DFT results

Calculations on an unsupported 6-cation-layer (001) slab cleaved from ferroelectric o-HfO₂ (Pca21) (polar axis: c, cell: 1x2 (52 Å²), positive face: F⁻ added, negative face: F replaces O, 3 of each per cell) with r²SCAN+rVV10 (remark: not checked against measurements; it may have no barrier to the lower form; only metastable; the k-mesh can miss a band edge) yield an electron affinity from the bulk CBM at the positive polar surface of 2.73 eV and an electron affinity from the bulk CBM at the negative polar surface of 3.33 eV.
Calculations on a vacuum-separated Hf₀.₅Zr₀.₅O₂ (110) slab containing 8 cation planes and constructed from the tetragonal structure (space group P42/nmc) (indexed with a = 3.6 Å, b = 3.6 Å, c = 5.2 Å, Hf and Zr on alternating planes, each surface with 2 × (2 F in place of one O) per 26 Å²) with r²SCAN+rVV10 (remark: not checked against measurements; it may have no barrier to the lower form; only metastable; the k-mesh can miss a band edge) yield an electron affinity (EA) from the bulk conduction band minimum, higher-vacuum-level face of 3.46 eV and an electron affinity χ of the lower-E_vac face, referenced to the bulk conduction band minimum of 3.39 eV.